Computed values

Formula; Space group; System; Method; Remark; Result
CaLa4Te5; I4/m; I_Te defect (next to 1 Ca and 5 La), 1/15 substitution; MS-PBEl; -; N(E) within ~0.4 eV of E_F 0.610 states/eV per atom
double perovskite Ca2CoTeO6; -; (010) slab, 8.4 Å thick layer; HSE; -; "mean distance to the closest neighbouring atom 1.933 Å; film thickness t from the outermost nuclear positions 7.720 Å; minimum interatomic distance 1.698 Å"
SnI2O6F2; -; P_O defect (site 1 of 3) in a sheet, 1/18 substitution; r2SCAN+rVV10; doubtful; E_vac − E_CBM 4.70 eV
Y2ScInN4; Pmm2; C_N defect (next to 3 In, 2 Sc and 1 Y), 1/16 substitution; MS1; doubtful: it includes the strain energy of another functional's geometry; substitution energy 3.28 eV